According to DFT-LDA, monoclinic zinc tin trioxide (space group C2/m, No. 12) has a shortest distance between two atoms of 1.895 Å.
According to GGA-PBE, monoclinic CoNi₂Pd (space group C2/m, No. 12) has a shortest distance between two atoms of 2.484 Å.
According to GGA-PBE, monoclinic Mo₃Nb₂ (space group C2/m, No. 12) has a shortest distance between two atoms of 2.754 Å.
At the DFT-LDA level, monoclinic Sb₄Se₃Te₃ (space group Cm, No. 8) shows a shortest distance between two atoms of 2.763 Å.
At the GGA-PBE level, monoclinic NbO₄Ti (space group P2₁/c, No. 14) shows a shortest distance between two atoms of 2.000 Å.
At the GGA-PBE level, monoclinic Si₄TiV (space group P2₁/m, No. 11) shows a shortest distance between two atoms of 2.407 Å.
According to r²SCAN, the (0001) surface of hexagonal trisodium bismuthide (space group P6₃/mmc, No. 194) (4.8 Å thick) (remark: doubtful) has a shortest distance between two atoms of 3.047 Å.
At the GGA-PBEsol level, monoclinic Cu₂IN (space group C2, No. 5) shows a shortest distance between two atoms of 1.834 Å.
According to GGA-PBEsol, monoclinic NSeTa (space group P2₁/c, No. 14) has a shortest distance between two atoms of 2.033 Å.
According to GGA-PBEsol, MgIn2Sb (space group Cm) has a shortest distance between two atoms of 2.925 Å.
At the GGA-PBEsol level, monoclinic FeNiP₄ (space group P2/m, No. 10) shows a shortest distance between two atoms of 2.190 Å.
At the GGA-PBEsol level, monoclinic P₂Pb₂S₇ (space group C2, No. 5) shows a shortest distance between two atoms of 1.996 Å.
At the GGA-PBE level, monoclinic CdO₃Sn₂ (space group C2/m, No. 12) shows a shortest distance between two atoms of 2.157 Å.
At the DFT-LDA level, the (010) surface of orthorhombic aluminum orthoniobate (space group Cmmm, No. 65) (9.7 Å thick) (remark: doubtful) shows a shortest distance between two atoms of 1.821 Å.
At the GGA-PBE level, monoclinic GaIn₂N₆Sc₃ (space group C2/m, No. 12) shows a shortest distance between two atoms of 2.162 Å.
At the GGA-PBE level, monoclinic zinc metaphosphate (space group C2/c, No. 15) shows a shortest distance between two atoms of 1.493 Å.
According to GGA-PBEsol, CdZn3O4 (space group Cm) has a shortest distance between two atoms of 1.948 Å.
At the GGA-PBEsol level, monoclinic NiPdSi₂ (space group P2₁/m, No. 11) shows a shortest distance between two atoms of 2.272 Å.
According to GGA-PBEsol, monoclinic Ag₂Ni₃Sn₂ (space group C2/m, No. 12) has a shortest distance between two atoms of 2.515 Å.
At the GGA-PBEsol level, high-temperature clinoenstatite (magnesium metasilicate) (space group C2/c, No. 15) shows a shortest distance between two atoms of 1.602 Å.
According to DFT-LDA, KYAl8 (space group C2/m) has a shortest distance between two atoms of 2.525 Å.
According to GGA-PBEsol, monoclinic Ni₂PdSb₄ (space group C2/m, No. 12) has a shortest distance between two atoms of 2.605 Å.
At the GGA-PBE level, monoclinic HfO2 (space group P21/c) shows a shortest distance between two atoms of 2.054 Å.
According to GGA-PBEsol, monoclinic GeS₂Sn (space group Cm, No. 8) has a shortest distance between two atoms of 2.577 Å.